First-principles data

1. ZrHfS2Te2 (#8): HISS calculated minimum direct band gap 0.928 eV
2. CdS (#160), (11-20) face, 6.2 Å film: HSE12s calculated minimum direct band gap 2.965 eV [observed: bulk CdS (P63mc): band gap = 2.42 eV (bulk)]